| compound | case | theory | remark | result |
|---|---|---|---|---|
| F⁺ fragment ion production via e⁻ + VOF$_2$ → VOF + F⁺ + 2e⁻ in the gas phase | - | r2SCAN-D4//ωB97X-D3(BJ) | not checked against measurements | thermochemical threshold energy at 0 K 23.57 eV |
| amorphous HfO$_2$ with 6.7 OH per 100 Å² of surface | reaction O-H* + Hf(MeCp)2Me2 → O-Hf(MeCp)2Me* + CH4 (Hf(MeCp)2Me2 = dimethylbis(methylcyclopentadienyl)hafnium) at a full inhibitor layer of butanethiol (bound by BuSH + OH* → C4H9S* + H2O; 3.3 per nm²), 1.19 nm² periodic slab, gas held at 10 Pa | transition-state theory on rev-vdW-DF2//r2SCAN+rVV10 | not checked against measurements; a surface atom is drawn up, over an unknown barrier; an unconfirmed saddle; one patch of a glass that a learned potential made; with estimated vibrations | log10 of the rate constant of the reaction from the adsorbed state in s⁻¹ (250 °C) -8.8 |
| formation of Hhfac* and NH$_2$NH* from hfac* and N$_2$H$_4$* on Cu(111) | Hhfac: hexafluoroacetylacetone (enol), hfac: hexafluoroacetylacetonate | RPBE//rev-vdW-DF2 | not checked against measurements | reaction energy (each species adsorbed separately) 0.04 eV |
| W(110) (clean) vs. a-SiO$_2$ (4.1 OH nm⁻²) | initial uptake of tricarbonyl(trimethylenemethane)ruthenium after the inhibitor 3-hexyne (100 Pa; a full layer wherever it stays), precursor supplied at 10 Pa | transition-state theory on rev-vdW-DF2//r2SCAN+rVV10 (no better than guessing on published processes) | this method missed its lab check on sticking probabilities; first steps on ideal surfaces, not a film's selectivity; one patch of a glass that a learned potential made; the limits are for a further step that takes 1 s or no time; the reference surface relaxed to a lower form; the slab has a lower form; this approach missed its lab check on selectivity; uptake on W(110) is rough | lower limit of log10 of the uptake rate on W(110) over that on SiO2 (250 °C) -21.8; lower limit of log10 of the uptake rate on W(110) over that on SiO2 (350 °C) -18.6; upper limit of log10 of the uptake rate on W(110) over that on SiO2 (250 °C) -19.5; upper limit of log10 of the uptake rate on W(110) over that on SiO2 (350 °C) -14.5 |
| (110) face of bare tungsten | ordered monolayer of the phosphonic acid C6H6F9O3P (R-PO(OH)2 → RPO3H* + ½ H2, R = 1H,1H,2H,2H-perfluorohexyl), coverage 2.36 molecules nm⁻², 1 per surface cell | BEEF-vdW on rev-vdW-DF2 geometries | not checked against measurements | reaction energy per molecule (from the uncoated surface and the gas, negative if favourable) -2.43 eV; work function of the uncoated surface 5.05 eV |
| the gas-phase reaction LaFCl2 → LaCl2 + F | - | CCSD(T)//PBE0-D3(BJ) | not checked against measurements | bond dissociation enthalpy at 298 K 654.5 kJ/mol |
| gaseous SiFI⁺ | doublet, cation of: fluoroiodosilylene | ωB97X-D3(BJ) | - | zero-point energy 0.098 eV |
| clean Si(001)-2×1 | band of the scissor of AsH2 bonded to Ge (one mode per cell) at the reacting site after the step AsH3(g) → AsH2* + H* (at neighbouring atoms of two dimers in one row (bare Ge and bare Ge)), 2.4 nm² cell | rev-vdW-DF2 | not checked against measurements; the product may have lower forms | infrared intensity (per cell, field normal to the surface) 0.1 km/mol |